Task: estimate the DFT-r2SCAN result for silicon carbide (F-43m, no. 216) (pure shear stress on the (001) plane in the [110] direction).
Answer: d(Si–C) of the most stretched bond at shear strain γ = 0% 1.886 Å, d(Si–C) of the most stretched bond at shear strain γ = 1.4% 1.894 Å, d(Si–C) of the most stretched bond at shear strain γ = 3.5% 1.907 Å, d(Si–C) of the most stretched bond at shear strain γ = 7% 1.930 Å, d(Si–C) of the most stretched bond at shear strain γ = 10.5% 1.956 Å and d(Si–C) of the most stretched bond at shear strain γ = 14% 1.985 Å